Simulation summary

We ran RPBE//rev-vdW-DF2 on the elementary step CCCHCHCCC* + * → CCHCHCC* + C2* on Mo(110) (remark: not checked against measurements) and found that its reaction energy relative to isolated adsorbed species, without coadsorbate interactions is -0.58 eV. We ran r2SCAN+rVV10//rev-vdW-DF2 on the dissociation of adsorbed CH3CH(CH3)CH3 into adsorbed CH3C(CH3)CH3 and H on Ru(10-15) (remark: not checked against measurements) and found that its reaction energy relative to isolated adsorbed species, without coadsorbate interactions is -0.32 eV. When C–C bond cleavage in star-shaped C4* to give CCC* + C* on the Ir(211) surface (star-C4: three bare carbon atoms around a fourth) is calculated with optB88-vdW//rev-vdW-DF2 (remark: not checked against measurements; the surface itself rearranges), the reaction energy relative to isolated adsorbed species, without coadsorbate interactions is -0.75 eV. When the reaction BH3(g) → BH2* + H* (dissociative adsorption) at the two atoms of one dimer (bare Si and bare Si) on otherwise Cl-terminated Si(001)-(2×1) (2.36 nm² supercell) is calculated with rev-vdW-DF2//r2SCAN+rVV10 (remark: not checked against measurements), the energy change on going from the separated reactants to the product is -2.10 eV. When the reaction SiClF2* → SiClF* + F* on Si-terminated NiSi2(111) is calculated with optB88-vdW//rev-vdW-DF2 (remark: not checked against measurements), the reaction energy relative to isolated adsorbed species, without coadsorbate interactions is 0.28 eV. We ran RPBE//r2SCAN+rVV10 on the reaction SiMe2(NMe2)2 → SiMe2(NMe2)* + NMe2* (dissociative adsorption) on pristine TiN(100) surface (1.16 nm² supercell) (remark: not checked against measurements) and found that its energy change on going from the separated reactants to the product is 1.49 eV. When the reaction O-InMe2* + NH2 → O-InMe(CH2)* + NH3 (hydrogen abstraction by a radical; following O-H* + InMe3 → O-InMe2* + CH4; the grafted In is bonded to one O and one OH of the surface) on (101)-oriented alpha-cristobalite SiO2 with a silanol number of 4.9 OH/nm2 (all single silanols) (cell area 1.63 nm²) is calculated with RPBE//r2SCAN+rVV10 (remark: not checked against measurements), the reaction energy from separated reactants to separated products is -0.26 eV, the energy of reaction with all products still adsorbed, relative to the isolated reactants is -0.18 eV and the energy change on desorption of the product molecule (adsorbed → gas) is -0.07 eV. When the etch step *GaCl + *N + HF(g) + H2O(g) → *GaCl-F + *N-H + H2O(g) (HF splitting its H-F bond over GaCl and N, with H2O as the proton's relay) on GaN(0001), with three Cl for every four top Ga atoms (N site with initial N–Ga bond lengths of 1.93, 1.94, 1.95 and 1.98 Å, cell area 1.05 nm²) is calculated with HSE06-D3(BJ)//r2SCAN+rVV10 (remark: not checked against measurements; other bonds change too; the polar slab has an unscreened field; the product isn't quite the equation's), the reaction energy from the separated reactants to the separated products is 0.71 eV, the energy of the adsorbed products relative to the separated reactants, before desorption is -0.21 eV and the energy of the desorbed gaseous product relative to its adsorbed state is 0.92 eV. We ran rev-vdW-DF2 on the reaction CHNH* → HCN* + H* on Si-terminated hexagonal MoSi2(10-11) (remark: not checked against measurements) and found that its reaction energy relative to isolated adsorbed species, without coadsorbate interactions is 0.03 eV. We ran optB88-vdW//rev-vdW-DF2 on the elementary step CH2NC* + * → CH2* + CN* on W(110) (remark: not checked against measurements) and found that its reaction energy relative to isolated adsorbed species, without coadsorbate interactions is -1.37 eV. When the dissociation of MoO2(NH3)Br2* into MoO2Br2* and NH3* on Mo/N-terminated β-Mo2N(001) is calculated with optB88-vdW//rev-vdW-DF2 (remark: this method puts whole depositions too far uphill; the program warned about an electronic state), the reaction energy relative to isolated adsorbed species, without coadsorbate interactions is -0.17 eV. We ran r2SCAN+rVV10//rev-vdW-DF2 on the dissociation step *Al(CH3)2Cl → *Al(CH3)Cl + *CH3 on the (110) facet of RhAl terminated by both Al and Rh (remark: this method puts whole depositions too far uphill) and found that its reaction energy relative to isolated adsorbed species, without coadsorbate interactions is -0.18 eV. We ran RPBE//rev-vdW-DF2 on CH3CHNHCH3* -> CH3CNHCH3* + H* on δ-Ni2Si(100) with Ni termination, in the b < a < c setting (remark: not checked against measurements) and found that its reaction energy relative to isolated adsorbed species, without coadsorbate interactions is 0.17 eV. We ran optB88-vdW//rev-vdW-DF2 on the elementary step CH3CO* + * → CH3* + CO* on Pt(111) (remark: not checked against measurements) and found that its reaction energy relative to isolated adsorbed species, without coadsorbate interactions is -0.52 eV. We ran r2SCAN+rVV10 on the reaction O-H* + HfCl4 → O-HfCl3* + HCl at a full inhibitor layer of acetylacetone (enol) (bound by Hacac + OH* → C5H7O2* + H2O; 2.8 per nm²) on wurtzite CoO(0001) with 5.7 bridging OH per nm² (a model of cobalt's native oxide) (1.40 nm² cell) (remark: not checked against measurements) and found that its reaction energy from the separated reactants to the separated products is -1.04 eV. We ran rev-vdW-DF2 on the elementary step Al(C2H5)3I* + * → Al(C2H5)3* + I* on Al3Ta(110) with Al termination (remark: this method puts whole depositions too far uphill) and found that its reaction energy relative to isolated adsorbed species, without coadsorbate interactions is -0.45 eV.